Q: What does r2SCAN give for a Ga atom (bonded to 4 O at 1.80 to 1.92 Å) in amorphous indium gallium zinc oxide with an atomic ratio of In:Ga:Zn = 1:2:1 (quenched sample no. 7, free of defects) (remark: such values missed their lab check; a learned potential made the glass; the sign means little, as η is near 1)?
A: The nuclear quadrupole coupling constant C_Q of ⁷¹Ga is -18.3 MHz and the quadrupole asymmetry parameter η is 0.96.

Q: What does r2SCAN give for a Ga atom (bonded to 3 O and 1 H; to 4 O without the defect; 1.70 Å from the defect) at an O vacancy holding one H (charge +1; as H on metal; the missing O was bonded to 3 Ga; nearest metals Ga at 1.7 Å, Ga at 1.9 Å, Ga at 2.8 Å, Ga at 2.9 Å and Ga at 3.2 Å) in amorphous Ga2O3 (remark: such values missed their lab check; a learned potential made the glass)?
A: The nuclear quadrupole coupling constant C_Q of ⁷¹Ga is 28.4 MHz and the quadrupole asymmetry parameter η is 0.49.

Q: What does HSE06 on r2SCAN geometries give for a Ga atom (bonded to 6 O at 1.86 to 2.29 Å) in a-In-Ga-O (cation ratio In:Ga = 1:5) (quenched sample no. 8, free of defects) (remark: such values missed their lab check; a learned potential made the glass)?
A: The nuclear quadrupole coupling constant C_Q of ⁷¹Ga is -14.7 MHz.

Q: What does r2SCAN give for a Ga atom (bonded to 4 O; 3.18 Å from the defect) at an O vacancy (charge 0; the missing O was bonded to 2 In, 1 Ga and 1 Zn; nearest metals In at 2.3 Å, In at 2.4 Å, Zn at 2.5 Å, Ga at 3.0 Å and Zn at 3.2 Å) in amorphous indium gallium zinc oxide with an atomic ratio of In:Ga:Zn = 2:1:3 (remark: such values missed their lab check; a learned potential made the glass)?
A: The nuclear quadrupole coupling constant C_Q of ⁷¹Ga is 19.2 MHz and the quadrupole asymmetry parameter η is 0.75.

Task: estimate the LAK on r2SCAN geometries result for a Ga atom (bonded to 4 O; to 6 O without the defect; 2.07 Å from the defect) at an O vacancy (charge +2; the missing O was bonded to 2 In and 1 Ga; nearest metals Ga at 2.1 Å, In at 2.5 Å, In at 2.7 Å, In at 3.1 Å and In at 3.2 Å) in a-In-Ga-O (cation ratio In:Ga = 3:1) (remark: such values missed their lab check; a learned potential made the glass).
Answer: nuclear quadrupole coupling constant C_Q of ⁷¹Ga 17.5 MHz

Task: estimate the HSE06 on r2SCAN geometries result for a Ga atom (bonded to 5 O at 1.85 to 2.00 Å) in amorphous In-Ga oxide (In:Ga = 2:1) (defect-free, quenched sample 3) (remark: such values missed their lab check; a learned potential made the glass).
Answer: nuclear quadrupole coupling constant C_Q of ⁷¹Ga -17.0 MHz

Task: estimate the r2SCAN result for a Ga atom (bonded to 4 O; 3.46 Å from the defect) at an O vacancy (charge 0; the missing O was bonded to 2 Ga and 1 Zn; nearest metals Ga at 1.6 Å, Zn at 1.7 Å, Ga at 2.8 Å, Zn at 3.0 Å and Ga at 3.2 Å) in a-Ga-Zn-O (cation ratio Ga:Zn = 1:1) (remark: such values missed their lab check; a learned potential made the glass).
Answer: nuclear quadrupole coupling constant C_Q of ⁷¹Ga 16.9 MHz and quadrupole asymmetry parameter η 0.89

Task: estimate the LAK on r2SCAN geometries result for a Ga atom (bonded to 4 O; 2.50 Å from the defect) at interstitial H (charge -1; as H on metal; nearest metals Ga at 1.8 Å, In at 2.1 Å, Ga at 2.5 Å, Zn at 2.6 Å and Ga at 2.6 Å) in amorphous indium gallium zinc oxide with an atomic ratio of In:Ga:Zn = 1:3:2 (remark: such values missed their lab check; a learned potential made the glass; usually not the lowest form at this charge; the sign means little, as η is near 1).
Answer: nuclear quadrupole coupling constant C_Q of ⁷¹Ga -14.4 MHz

Task: estimate the r2SCAN result for a Ga atom (bonded to 4 O; 3.95 Å from the defect) at an O vacancy (charge +2; the missing O was bonded to 1 In, 1 Ga and 2 Zn; nearest metals In at 2.2 Å, Zn at 2.3 Å, Ga at 2.5 Å, Zn at 2.6 Å and In at 3.6 Å) in amorphous indium gallium zinc oxide with an atomic ratio of In:Ga:Zn = 3:2:1 (remark: such values missed their lab check; a learned potential made the glass; includes a lasting rearrangement of the glass).
Answer: nuclear quadrupole coupling constant C_Q of ⁷¹Ga 12.6 MHz and quadrupole asymmetry parameter η 0.81

Task: estimate the r2SCAN result for a Ga atom (bonded to 4 O; 2.89 Å from the defect) at interstitial H (charge +1; as a hydroxyl; nearest metals Ga at 2.2 Å, Zn at 2.3 Å, Zn at 2.3 Å, Zn at 2.7 Å and Zn at 2.8 Å) in amorphous indium gallium zinc oxide with an atomic ratio of In:Ga:Zn = 1:3:6 (remark: such values missed their lab check; a learned potential made the glass; includes a lasting rearrangement of the glass).
Answer: nuclear quadrupole coupling constant C_Q of ⁷¹Ga -25.1 MHz and quadrupole asymmetry parameter η 0.85

Task: estimate the r2SCAN result for a Ga atom (bonded to 5 O; 3.70 Å from the defect) at an O vacancy holding one H (charge -1; as H on metal; the missing O was bonded to 3 Ga and 1 Zn; nearest metals Ga at 1.6 Å, Ga at 1.7 Å, Ga at 2.3 Å, Zn at 2.6 Å and Ga at 3.4 Å) in amorphous Ga-Zn oxide (Ga:Zn = 5:1) (remark: such values missed their lab check; a learned potential made the glass; metals trap two of the electrons).
Answer: nuclear quadrupole coupling constant C_Q of ⁷¹Ga 20.6 MHz and quadrupole asymmetry parameter η 0.44

Q: What does HSE06 on r2SCAN geometries give for a Ga atom (bonded to 4 O; 3.71 Å from the defect) at interstitial H (charge -1; as H on metal; nearest metals Ga at 1.7 Å, Zn at 1.8 Å, Ga at 2.8 Å, Ga at 3.0 Å and Ga at 3.1 Å) in amorphous indium gallium zinc oxide with an atomic ratio of In:Ga:Zn = 1:4:1 (remark: such values missed their lab check; a learned potential made the glass; usually not the lowest form at this charge)?
A: The nuclear quadrupole coupling constant C_Q of ⁷¹Ga is 13.2 MHz.

Task: estimate the HSE06 on r2SCAN geometries result for a Ga atom (bonded to 4 O; 3.60 Å from the defect) at an O vacancy with one H 3.0 Å away (charge -1; as H on metal; the missing O was bonded to 2 Ga and 2 Zn; the metals nearest to the vacant site are Ga at 1.1 Å, Ga at 1.7 Å, Zn at 2.5 Å, Ga at 3.2 Å and Zn at 3.4 Å) in a-Ga-Zn-O (cation ratio Ga:Zn = 2:1) (remark: such values missed their lab check; a learned potential made the glass; metals trap two of the electrons; includes a lasting rearrangement of the glass).
Answer: nuclear quadrupole coupling constant C_Q of ⁷¹Ga 21.8 MHz

Task: estimate the r2SCAN result for a Ga atom (bonded to 4 O; 3.82 Å from the defect) at an O vacancy (charge 0; the missing O was bonded to 1 In and 2 Ga; nearest metals Ga at 1.5 Å, In at 1.5 Å, Ga at 2.5 Å, Ga at 3.3 Å and In at 3.4 Å) in amorphous In-Ga oxide (In:Ga = 1:2) (remark: such values missed their lab check; a learned potential made the glass).
Answer: nuclear quadrupole coupling constant C_Q of ⁷¹Ga 10.7 MHz and quadrupole asymmetry parameter η 0.33

Task: estimate the HSE06 on r2SCAN geometries result for a Ga atom (bonded to 4 O at 1.82 to 1.89 Å) in a-Ga-Zn-O (cation ratio Ga:Zn = 1:2) (quenched sample no. 4, free of defects) (remark: such values missed their lab check; a learned potential made the glass; the sign means little, as η is near 1).
Answer: nuclear quadrupole coupling constant C_Q of ⁷¹Ga 13.3 MHz

Task: estimate the HSE06 on r2SCAN geometries result for a Ga atom (bonded to 5 O; 3.85 Å from the defect) at interstitial H (charge -1; as H on metal; nearest metals Zn at 1.6 Å, Zn at 1.7 Å, Zn at 2.5 Å, Zn at 3.0 Å and Ga at 3.0 Å) in a-Ga-Zn-O (cation ratio Ga:Zn = 1:5) (remark: such values missed their lab check; a learned potential made the glass; usually not the lowest form at this charge; includes a lasting rearrangement of the glass; the sign means little, as η is near 1).
Answer: nuclear quadrupole coupling constant C_Q of ⁷¹Ga 22.1 MHz

Q: What does HSE06 on r2SCAN geometries give for a Ga atom (bonded to 5 O; 2.47 Å from the defect) at an O vacancy holding two H (charge +2; as one H on metal and a hydroxyl; the missing O was bonded to 1 In and 2 Ga; nearest metals Ga at 1.8 Å, In at 2.2 Å, Ga at 2.5 Å, Ga at 3.4 Å and Ga at 3.8 Å) in amorphous indium gallium zinc oxide with an atomic ratio of In:Ga:Zn = 2:3:1 (remark: such values missed their lab check; a learned potential made the glass)?
A: The nuclear quadrupole coupling constant C_Q of ⁷¹Ga is -16.3 MHz.